rev-vdW-DF2//r²SCAN+rVV10 gives a full inhibitor layer of (3-aminopropyl)triethoxysilane (bound by APTES → SiC9H22NO3* + H*, opening a bond of the surface) on non-crystalline Si₃N₄ with 4.3 surface NH₂ and 4.3 surface NH per square nanometer (1.16 nm² surface unit cell, packing density 1.7 molecules/nm²) (remark: r2SCAN+rVV10 missed its lab check on layers' densities and losses; one patch of a glass that a learned potential made; sensitive to the site; the slab has a lower form; this layer may not form) a total reaction energy of the layer divided by its number of molecules of -1.53 eV and a ΔEr of re-attaching the weakest-held molecule of -1.83 eV.

r²SCAN+rVV10 gives the reaction O-H* + Ru(PhEt)(Et-chd) → O-Ru(Et-chd)(PhEt·H)* (Ru(PhEt)(Et-chd) = (1-ethyl-1,4-cyclohexadiene)(ethylbenzene)ruthenium) on amorphous SiO₂ with 4.1 OH/nm² (1.45 nm² of surface per supercell) (remark: this method missed its lab check on barriers; a lower path may exist; an approximate top, which may be no true saddle; one patch of a glass that a learned potential made; the slab has a lower form) an apparent activation energy relative to the separated reactants of -0.02 eV.

ωB97M-V with measured sublimation enthalpies and rev-vdW-DF2's formation energy of the solid predicts that the reaction Rh(C2H4)2Cp(g) + Al(N(CH3)2)3(g) → RhAl(s) + CpH(g) + 2 CH3NCH2(g) + 2 C2H4(g) + HCN(g) + H2(g) + CH4(g) (remark: this method missed its lab check) has a reaction enthalpy ΔH at T = 298 K of 1.70 eV.

harmonic transition-state theory on rev-vdW-DF2 predicts that the reaction SiOC(CF3)(CHC(CF3)(O))* → hfac* + Si* on Ru(0001) (hfac: hexafluoroacetylacetonate) (remark: this method missed its lab check on barriers) has a log10 of the forward rate coefficient in s⁻¹ at 200 °C of 7.9, a log10 of the forward rate coefficient in s⁻¹ at 300 °C of 8.8, a log10 of the forward rate coefficient in s⁻¹ at 400 °C of 9.4 and a log10 kb (s⁻¹ per site, unit coverages) at 300 °C of 8.5.